1. α-In₂Se₃-type In₂S₂Se monolayer ordered S-In-S-In-Se upward, E(AbCaB) − E(polar, fourfold metal below), AbCaB with sixfold metals and centred middle anion in the polar cell: r2SCAN (remark: not checked against measurements) energy relative to the polar form 152.73 meV per 5-atom cell